Relaxed structures from a DFT study of interstitial O at the B core of the 90° Shockley partial in BAs (F-43m)

They can include metastable forms and reference structures, such as a clean host or a free molecule. Learned potentials proposed many of the starting structures, and made any amorphous part.

The defect in the dipole's cell (As288B288O, charge +2), relaxed in r2SCAN:
577
Lattice="16.5858 -16.6472 0.0114 18.557 16.6472 -0.0169 0 0 13.5337" pbc="T T T"
As 13.288 -11.44 0.007
B 15.24 -10.736 0.008
As 9.278 -8.685 0.008
As 15.202 -8.654 0.009
B 17.161 -7.967 0.01
As 17.176 -5.89 0.016
As 22.985 -5.917 0.009
B 24.93 -5.257 0.027
B 13.253 -5.169 0.008
B 19.14 -5.206 0.013
As 24.961 -3.207 0.035
As 13.328 -3.08 0.016
As 19.22 -3.132 0.018
B 21.192 -2.452 0.008
B 15.352 -2.409 0.02
As 3.038 -0.345 -0.001
B 17.578 0.355 0.026
As 17.806 2.427 0.028
As 30 2.377 0.008
B 25.824 3.01 0.034
B 19.791 3.118 0.017
B 31.941 3.13 -0.002
B 14.037 3.203 0.044
As 25.848 5.128 0.013
As 19.894 5.193 0.014
As 14.097 5.253 0.032
B 27.839 5.841 -0.002
B 16.037 5.917 0.021
B 21.875 5.871 0.01
B 10.263 5.984 0.017
As 10.255 8.006 0.013
As 16.06 7.976 0.014
As 21.904 7.956 0.003
B 23.873 8.645 0.004
B 12.197 8.655 0.029
B 17.999 8.665 0.005
As 12.184 10.69 0.039
As 17.976 10.735 -0.002
As 23.853 10.74 -0.008
B 14.106 11.382 -0.002
B 19.912 11.432 -0.008
B 26.903 -2.58 0.111
As 15.604 -0.336 0.059
As 12.105 2.603 0.074
B 11.641 0.617 0.35
As 27.211 -0.586 0.411
B 9.996 0.598 1.119
As 29.489 -0.552 1.536
As 10.314 -3.022 1.602
As 9.351 2.568 1.582
As 14.414 -14.212 1.694
B 16.342 -13.5 1.693
As 16.241 -11.427 1.696
As 22.048 -11.398 1.682
B 12.256 -10.78 1.697
B 18.179 -10.734 1.693
As 12.233 -8.666 1.691
As 18.138 -8.661 1.699
As 23.931 -8.635 1.691
B 8.289 -7.973 1.701
B 14.209 -7.966 1.702
B 20.081 -7.971 1.697
B 25.874 -7.988 1.712
As 25.871 -5.964 1.716
As 14.223 -5.87 1.708
As 20.093 -5.903 1.703
As 8.288 -5.85 1.687
B 16.208 -5.194 1.71
B 22.042 -5.222 1.703
B 10.277 -5.134 1.651
As 22.106 -3.154 1.706
As 4.238 -3.111 1.694
As 16.288 -3.114 1.721
B 29.699 -2.578 1.693
B 24.059 -2.492 1.72
B 6.195 -2.373 1.697
B 18.281 -2.429 1.711
B 12.387 -2.345 1.696
As 18.489 -0.355 1.712
As 24.233 -0.41 1.688
B 20.487 0.339 1.681
B 3.978 0.375 1.713
B 33.239 0.35 1.66
As 20.748 2.408 1.701
As 3.65 2.452 1.679
As 14.922 2.452 1.733
B 28.874 2.982 1.697
B 16.879 3.132 1.722
B 22.782 3.071 1.697
B 5.528 3.192 1.663
B 11.199 3.336 1.726
As 28.829 5.118 1.688
As 16.975 5.204 1.712
As 22.859 5.162 1.698
As 11.217 5.337 1.72
B 24.86 5.827 1.714
B 18.934 5.893 1.705
B 7.364 5.986 1.662
B 13.155 5.953 1.719
As 24.876 7.946 1.696
As 13.165 7.987 1.718
As 18.967 7.968 1.698
B 15.095 8.666 1.705
B 20.925 8.66 1.693
As 15.073 10.719 1.699
As 20.906 10.742 1.685
B 16.993 11.423 1.688
B 22.86 11.449 1.682
As 16.918 13.49 1.676
B 18.829 14.2 1.671
As 18.631 16.292 1.659
B 27.802 -5.312 1.762
As 27.796 -3.286 1.802
As 6.043 -0.269 1.784
As 12.753 -0.273 1.811
B 14.714 0.376 1.755
As 26.739 2.311 1.774
B 26.191 0.283 1.94
As 9.886 -0.238 3.079
B 9.401 -2.3 3.288
As 32.281 -0.381 3.323
B 30.238 0.313 3.305
B 8.348 3.3 3.272
As 8.335 5.318 3.329
As 17.336 -14.203 3.382
B 19.247 -13.491 3.382
As 13.283 -11.445 3.387
As 19.154 -11.426 3.385
B 15.238 -10.74 3.388
B 21.074 -10.723 3.382
As 9.279 -8.69 3.39
As 15.201 -8.656 3.393
As 21.039 -8.667 3.389
B 11.248 -7.957 3.383
B 17.16 -7.969 3.393
B 22.967 -7.977 3.387
As 17.175 -5.892 3.4
As 22.969 -5.94 3.396
As 11.255 -5.841 3.369
B 24.91 -5.313 3.401
B 13.247 -5.158 3.403
B 19.138 -5.208 3.398
B 7.302 -5.12 3.381
As 24.924 -3.296 3.404
As 30.638 -3.205 3.403
As 13.307 -3.062 3.423
As 19.215 -3.135 3.402
As 7.29 -2.98 3.366
B 3.188 -2.438 3.371
B 15.336 -2.405 3.42
B 21.18 -2.45 3.397
As 21.347 -0.374 3.386
As 2.967 -0.345 3.36
B 23.3 0.302 3.352
B 0.994 0.357 3.356
B 17.567 0.353 3.43
As 17.805 2.425 3.412
As 23.715 2.36 3.418
As 29.97 2.385 3.368
As 12.044 2.495 3.406
As 6.473 2.564 3.369
B 19.795 3.114 3.398
B 31.93 3.12 3.364
B 13.99 3.153 3.418
As 25.844 5.122 3.43
As 14.072 5.218 3.408
As 19.897 5.192 3.393
B 27.84 5.832 3.389
B 16.019 5.896 3.402
B 21.881 5.874 3.388
B 10.254 5.985 3.398
As 10.253 8.008 3.402
As 16.049 7.959 3.394
As 21.912 7.966 3.382
B 12.196 8.647 3.412
B 17.99 8.655 3.388
B 23.888 8.665 3.382
As 12.188 10.678 3.427
As 17.969 10.726 3.379
As 23.881 10.776 3.37
B 14.101 11.388 3.397
B 19.904 11.424 3.373
As 19.821 13.498 3.36
B 15.936 14.183 3.365
B 26.821 -2.592 3.51
As 15.558 -0.333 3.471
B 11.812 0.408 3.488
B 25.815 3.004 3.476
B 6.927 0.569 3.619
As 26.51 -0.591 3.814
B 8.555 0.575 4.358
As 24.223 -0.566 4.936
As 9.19 2.529 4.938
As 10.283 -3.016 5.036
B 6.138 -2.38 5.04
As 29.481 -0.411 5.047
B 33.216 0.348 5.025
B 7.37 5.959 5.041
B 18.825 14.197 5.049
As 18.619 16.289 5.025
As 14.396 -14.215 5.075
B 16.33 -13.505 5.077
As 16.234 -11.431 5.082
As 22.039 -11.39 5.082
B 12.282 -10.749 5.082
B 18.172 -10.737 5.08
As 12.249 -8.653 5.077
As 18.132 -8.666 5.086
As 23.936 -8.648 5.076
B 8.285 -7.979 5.08
B 14.216 -7.955 5.087
B 20.074 -7.978 5.084
B 25.872 -7.98 5.1
As 25.871 -5.951 5.105
As 8.283 -5.859 5.069
As 14.228 -5.865 5.094
As 20.083 -5.916 5.09
B 27.806 -5.301 5.129
B 16.211 -5.191 5.096
B 22.027 -5.245 5.088
B 10.264 -5.134 5.062
As 22.077 -3.196 5.088
As 4.205 -3.135 5.054
As 16.29 -3.113 5.108
B 24.017 -2.578 5.081
B 29.659 -2.504 5.083
B 18.282 -2.427 5.099
B 12.326 -2.348 5.136
As 18.48 -0.353 5.117
As 5.773 -0.294 5.073
B 20.466 0.344 5.087
B 3.827 0.369 5.065
As 14.889 2.441 5.117
As 20.732 2.414 5.094
As 3.635 2.459 5.061
B 16.862 3.122 5.102
B 22.75 3.092 5.089
B 28.957 3.085 5.089
B 5.52 3.213 5.065
B 11.129 3.184 5.082
As 11.179 5.245 5.081
As 16.965 5.196 5.093
As 22.848 5.174 5.084
As 28.881 5.171 5.076
B 24.845 5.848 5.096
B 13.124 5.906 5.097
B 18.929 5.884 5.085
As 13.147 7.956 5.098
As 18.962 7.959 5.078
As 24.868 7.954 5.077
B 15.085 8.64 5.085
B 20.919 8.648 5.073
As 15.07 10.695 5.078
As 20.896 10.73 5.063
B 16.987 11.415 5.069
B 22.846 11.431 5.056
As 16.915 13.488 5.058
As 27.795 -3.271 5.162
B 14.575 0.375 5.179
As 26.989 2.346 5.162
As 12.498 -0.265 5.282
B 27.531 0.307 5.324
As 8.614 -0.272 6.318
B 9.105 -2.336 6.638
As 7.163 -3.107 6.726
As 21.426 -0.383 6.74
As 32.357 -0.375 6.733
B 23.479 0.302 6.706
B 30.415 0.306 6.707
B 6.689 0.384 6.741
As 23.753 2.368 6.748
As 6.488 2.48 6.739
B 8.345 3.255 6.674
As 8.325 5.284 6.726
As 19.815 13.497 6.743
B 15.939 14.18 6.75
As 17.329 -14.205 6.77
B 19.245 -13.496 6.767
As 13.288 -11.441 6.776
As 19.155 -11.426 6.773
B 15.24 -10.737 6.777
B 21.076 -10.714 6.773
As 9.278 -8.69 6.774
As 15.201 -8.654 6.779
As 21.043 -8.658 6.778
B 11.248 -7.964 6.767
B 17.16 -7.967 6.78
B 22.979 -7.972 6.772
As 11.256 -5.852 6.753
As 17.175 -5.89 6.786
As 22.986 -5.921 6.781
B 24.93 -5.258 6.795
B 7.242 -5.195 6.753
B 13.246 -5.165 6.79
B 19.139 -5.207 6.783
As 24.962 -3.208 6.803
As 30.639 -3.222 6.758
As 13.307 -3.072 6.809
As 19.219 -3.132 6.788
B 21.192 -2.452 6.777
B 3.185 -2.445 6.752
B 15.331 -2.408 6.804
As 2.945 -0.354 6.763
As 15.535 -0.334 6.84
B 0.963 0.352 6.761
B 17.537 0.353 6.802
As 17.792 2.423 6.794
As 30.001 2.376 6.775
As 12.054 2.545 6.816
B 25.825 3.009 6.8
B 19.782 3.114 6.784
B 31.941 3.129 6.766
B 13.997 3.172 6.801
As 25.848 5.126 6.778
As 14.074 5.227 6.791
As 19.888 5.188 6.779
B 27.84 5.838 6.764
B 16.019 5.901 6.783
B 21.871 5.866 6.775
B 10.251 5.954 6.766
As 10.251 7.984 6.77
As 16.049 7.962 6.778
As 21.899 7.95 6.767
B 12.191 8.643 6.79
B 23.868 8.638 6.767
B 17.989 8.654 6.769
As 12.18 10.682 6.803
As 17.966 10.725 6.761
As 23.843 10.732 6.751
B 14.102 11.376 6.763
B 19.901 11.421 6.754
B 26.904 -2.581 6.877
B 11.548 0.555 7.1
As 27.214 -0.586 7.177
B 9.857 0.59 7.672
As 29.491 -0.554 8.304
As 9.348 2.554 8.31
As 8.268 -5.869 8.445
B 10.249 -5.128 8.418
As 4.189 -3.148 8.445
As 10.238 -2.999 8.363
B 6.129 -2.436 8.433
As 5.875 -0.347 8.44
B 20.481 0.339 8.444
B 33.23 0.348 8.437
As 3.644 2.447 8.448
B 5.54 3.169 8.432
B 7.374 5.946 8.427
As 20.889 10.725 8.448
B 22.837 11.42 8.441
As 16.914 13.486 8.444
B 18.824 14.196 8.44
As 18.615 16.288 8.441
As 14.411 -14.214 8.466
B 16.339 -13.501 8.465
As 16.24 -11.429 8.466
As 22.05 -11.415 8.457
B 12.256 -10.782 8.467
B 18.177 -10.734 8.465
As 12.232 -8.669 8.463
As 18.138 -8.662 8.469
As 23.938 -8.661 8.46
B 8.282 -7.985 8.463
B 14.207 -7.966 8.473
B 20.081 -7.969 8.47
B 25.875 -8 8.472
As 25.871 -5.972 8.479
As 14.221 -5.87 8.48
As 20.094 -5.903 8.473
B 27.802 -5.317 8.526
B 16.206 -5.193 8.48
B 22.043 -5.223 8.471
As 22.109 -3.155 8.472
As 16.286 -3.113 8.49
B 29.7 -2.58 8.46
B 24.061 -2.493 8.487
B 18.278 -2.428 8.479
B 12.323 -2.337 8.498
As 18.478 -0.355 8.474
As 24.235 -0.41 8.453
B 3.876 0.363 8.46
As 26.739 2.311 8.541
As 20.744 2.407 8.466
As 14.897 2.452 8.499
B 28.874 2.981 8.465
B 16.864 3.127 8.486
B 22.78 3.069 8.462
B 11.197 3.321 8.476
As 28.828 5.117 8.455
As 16.966 5.199 8.476
As 22.855 5.158 8.463
As 11.211 5.325 8.473
B 24.857 5.821 8.478
B 13.15 5.945 8.48
B 18.927 5.886 8.469
As 24.868 7.937 8.46
As 13.161 7.981 8.481
As 18.959 7.96 8.462
B 20.914 8.646 8.457
B 15.092 8.661 8.47
As 15.07 10.715 8.464
B 16.991 11.419 8.455
As 27.796 -3.289 8.567
As 12.604 -0.259 8.631
B 14.625 0.381 8.553
B 26.193 0.282 8.706
As 8.889 -0.371 9.498
B 9.15 -2.382 10.027
B 11.241 -7.952 10.149
As 11.243 -5.828 10.132
B 7.252 -5.198 10.139
As 7.173 -3.111 10.118
B 3.188 -2.45 10.143
As 2.967 -0.358 10.143
As 21.349 -0.373 10.146
As 32.278 -0.382 10.097
B 23.302 0.302 10.115
B 30.235 0.311 10.075
B 0.994 0.354 10.137
B 6.876 0.42 10.089
As 29.968 2.384 10.136
As 6.533 2.48 10.107
B 31.929 3.119 10.134
B 8.402 3.221 10.051
As 8.353 5.278 10.106
As 21.901 7.951 10.148
B 23.871 8.639 10.147
As 17.969 10.727 10.147
As 23.847 10.733 10.134
B 19.903 11.421 10.141
As 19.818 13.494 10.131
B 15.937 14.182 10.135
As 17.339 -14.207 10.154
B 19.254 -13.499 10.152
As 13.283 -11.448 10.156
As 19.159 -11.432 10.155
B 15.238 -10.743 10.156
B 21.081 -10.734 10.151
As 9.275 -8.69 10.156
As 15.201 -8.66 10.16
As 21.043 -8.673 10.157
B 17.16 -7.971 10.16
B 22.972 -7.987 10.151
As 17.177 -5.894 10.166
As 22.972 -5.946 10.16
B 24.912 -5.317 10.165
B 13.239 -5.155 10.171
B 19.139 -5.207 10.164
As 24.925 -3.299 10.169
As 30.639 -3.205 10.171
As 13.295 -3.057 10.189
As 19.219 -3.134 10.165
B 15.331 -2.402 10.185
B 21.183 -2.449 10.16
As 15.55 -0.33 10.229
B 17.563 0.355 10.188
As 17.802 2.425 10.174
As 23.715 2.36 10.184
As 12.08 2.591 10.191
B 25.814 3.004 10.243
B 19.792 3.112 10.161
B 14.021 3.193 10.191
As 25.842 5.121 10.197
As 14.088 5.247 10.176
As 19.892 5.188 10.158
B 27.838 5.832 10.156
B 16.031 5.91 10.168
B 21.874 5.864 10.154
B 10.265 5.98 10.161
As 10.252 8.005 10.164
As 16.055 7.969 10.161
B 12.198 8.646 10.178
B 17.993 8.658 10.155
As 12.188 10.677 10.193
B 14.102 11.388 10.163
B 26.822 -2.594 10.276
B 11.805 0.552 10.383
As 26.51 -0.592 10.58
O 10.339 0.227 10.723
As 24.222 -0.567 11.7
As 14.397 -14.216 11.843
B 16.333 -13.507 11.844
As 16.235 -11.433 11.848
As 22.061 -11.418 11.835
B 12.28 -10.748 11.847
B 18.174 -10.74 11.847
As 12.248 -8.652 11.839
As 23.941 -8.653 11.839
B 8.283 -7.981 11.849
B 14.217 -7.958 11.85
B 20.075 -7.979 11.848
As 8.272 -5.862 11.836
B 22.028 -5.245 11.85
B 10.248 -5.106 11.813
As 4.21 -3.141 11.833
As 10.237 -2.96 11.783
B 24.018 -2.579 11.846
B 6.157 -2.425 11.82
As 29.478 -0.411 11.815
As 5.933 -0.332 11.804
B 20.473 0.345 11.846
B 33.222 0.348 11.799
B 3.927 0.362 11.805
B 9.545 0.691 11.786
As 3.664 2.445 11.821
As 9.304 2.677 11.817
B 5.562 3.162 11.817
As 28.879 5.172 11.843
B 7.384 5.949 11.81
As 18.965 7.963 11.847
As 24.865 7.952 11.846
B 20.921 8.648 11.842
As 15.078 10.707 11.847
As 20.897 10.73 11.834
B 16.995 11.423 11.839
B 22.848 11.424 11.828
As 16.922 13.493 11.829
B 18.835 14.2 11.824
As 18.631 16.29 11.803
As 18.134 -8.668 11.851
B 25.875 -7.981 11.866
As 25.871 -5.951 11.871
As 14.231 -5.87 11.853
As 20.085 -5.916 11.854
B 27.807 -5.301 11.896
B 16.213 -5.193 11.857
As 27.795 -3.271 11.928
As 22.078 -3.195 11.852
As 16.299 -3.116 11.864
B 29.658 -2.504 11.851
B 18.289 -2.427 11.859
B 12.325 -2.314 11.886
As 18.493 -0.353 11.871
As 26.988 2.347 11.929
As 20.733 2.414 11.858
As 14.913 2.464 11.889
B 16.879 3.133 11.869
B 22.75 3.092 11.854
B 28.955 3.086 11.856
B 11.223 3.313 11.886
As 16.974 5.206 11.861
As 22.846 5.174 11.852
As 11.22 5.329 11.865
B 24.844 5.847 11.864
B 13.159 5.95 11.871
B 18.935 5.888 11.853
As 13.165 7.985 11.869
B 15.099 8.658 11.853
B 14.639 0.395 11.952
As 12.603 -0.23 12.091
B 27.529 0.307 12.091
As 8.752 -0.301 13.353
As 17.341 -14.206 13.532
B 19.258 -13.504 13.528
As 19.162 -11.431 13.533
B 21.083 -10.723 13.527
As 21.047 -8.661 13.535
B 11.248 -7.958 13.524
B 22.979 -7.966 13.532
As 11.258 -5.843 13.507
B 7.254 -5.188 13.531
As 30.641 -3.219 13.526
As 7.188 -3.101 13.521
B 3.216 -2.437 13.532
B 9.148 -2.359 13.459
As 21.427 -0.382 13.505
As 32.356 -0.374 13.5
B 23.479 0.302 13.473
B 30.414 0.307 13.473
B 1.014 0.356 13.521
B 6.802 0.406 13.515
As 23.753 2.369 13.516
As 6.524 2.488 13.515
B 8.366 3.301 13.499
As 8.334 5.321 13.516
As 19.835 13.508 13.518
B 15.94 14.183 13.517
